First-principles data

HSE06 predicts that interstitial N near the interface of HfO2/SiO2 on Si(001) (model 2) (0.3 Å into the amorphous SiO2 from interface 3, the second interface of SiO2 with HfO2, bonded to 1 Hf + 1 O + 1 Si at charge 0, bonded to 1 O + 2 Si at charge -1) (remark: one site in one model; one charge is only metastable; its depth differs with its charge; this method missed its lab check) has a thermodynamic transition level ε(0/-1) relative to the Si valence band maximum of -0.13 eV, an Ec − E(0/-1), Si of 1.26 eV, a 0/-1 CTL referenced to the VBM of amorphous HfO2 of 2.61 eV, an EC − Et (0/-1, a-HfO2) of 2.94 eV, a 0/-1 CTL referenced to the VBM of amorphous SiO2 of 3.46 eV and an EC − Et (0/-1, a-SiO2) of 4.01 eV.
r2SCAN predicts that a Zn atom (bonded to 4 O; 3.33 Å from the defect) at an O vacancy (charge +2; the missing O was bonded to 2 Ga and 1 Zn; nearest metals Ga at 1.6 Å, Ga at 2.0 Å, Zn at 2.4 Å, Ga at 3.3 Å and Zn at 3.3 Å) in amorphous oxide with a metal composition of In:Ga:Zn = 1:3:6 (remark: not checked against measurements; a learned potential made the glass; includes a lasting rearrangement of the glass; without the cell's charged background, about 0.2 eV higher per unit of positive charge; with the core hole its sign may differ) has a Zn 1s binding energy shift in the initial-state approximation, relative to the Zn mean in the pristine film of 0.31 eV and a change in the atom's initial-state Zn 1s binding energy on introducing the defect of 0.53 eV.